Computed values

A two-dimensional (2D) nanosheet of monoclinic BiSb3S3Te3 (Cm) (1-layer) was studied in PBEsol+D3(BJ) (remark: doubtful), where its ionization potential (IP) equals 5.8 eV. Within DFT (PBEsol), a neutral vacancy on the Pt sublattice (V(Pt)) in trigonal RhPt2 (P-3m1) (+1.5% biaxial strain in the (0001) plane (cubic {111}), 27-atom supercell) is found to have a DOS within ~0.4 eV of EF of 1.612 states/eV per atom. Within HSE06@PBE, a two-dimensional (2D) nanosheet of monoclinic Hf3S5Se (Cm) (1-layer) is found to have an EA of 4.7 eV. Within DFT (PBE), a neutral Al-on-Ta antisite defect (Al(Ta)) in cubic double perovskite Sr2AlTaO6 (calculated in a cell of 40 atoms) is found to have an average nearest-neighbor outward relaxation at the defect site of -0.034 Å and a largest displacement of a host atom of 0.079 Å. Within DFT (PBE), Nb2AsPO10 (P-4m2) is found to have an ε∞ (isotropic average) of 4.117. In experiments on bulk WS2 (P63/mmc), the smallest direct gap is 1.98 eV (300 K, A exciton transition energy, exciton binding not added). A two-dimensional (2D) nanosheet of hexagonal WS2 (P6_3/mmc) (3 layers thick) was studied in optB88-vdW, where its calculated minimum direct band gap equals 1.876 eV. Within HSE06@PBE, a (11-20)-oriented surface of rhombohedral Li2TaNbO6 (R-3) (5.2 Å thick film) is found to have a calculated minimum direct band gap of 5.345 eV. Within r2SCAN+rVV10, a sheet of Bi2Te2S (R-3m) (2 layers) is found to have an EA of 4.5 eV. Within DFT (PBE), a (11-20)-oriented surface of rhombohedral Ga4AlAs5 (R3m) (4.1 Å thick film) is found to have a surface energy γ of 0.5 J m-2. Within DFT-LDA, hexagonal WMoO2S2 (P-6m2) (biaxially strained by -1% in the ordered crystal's own (0001) plane) is found to have a DOS within ~0.4 eV of EF of 0.153 states/eV per atom. cubic Co3Cu (Pm-3m) was studied in MACE-MPA-0 (machine-learned potential), where its volume per atom equals 11 Å3/atom. A two-dimensional (2D) nanosheet of rhombohedral CdP2SnS6 (R-3) (1-layer) was studied in rev-vdW-DF2, where its EA equals 4.0 eV. Within DFT (PBE), the (10-10) surface of Li3Al2GaO6 (P31m) (13.9 Å film) is found to have a ⟨dNN⟩ of 1.786 Å, a distance between the top and bottom atomic planes of the slab of 12.91 Å and a shortest interatomic contact of 1.666 Å. A Sn substitutional on Sb (Sn(Sb)) in orthorhombic Mg6GaSb (Pmm2) (substituted fraction x = 1/4) was studied in r2SCAN+D3(BJ), where its DOS within ~0.4 eV of EF equals 0.412 states/eV per atom. A (010)-oriented surface of orthorhombic CdAs (Pbca) (11.7 Å thick film) was studied in PBEsol+D3(BJ), where its ionization potential (IP) equals 4.6 eV. hexagonal YRu3AlSi (P-6m2) was studied in DFT (r2SCAN), where its DOS within ~0.4 eV of EF equals 0.859 states/eV per atom.